DFT results

Zr2Ta2C3 (No. 12) was studied in r²SCAN, where its mean distance from the Zr site to its 4 nearest neighbours equals 2.304 Å.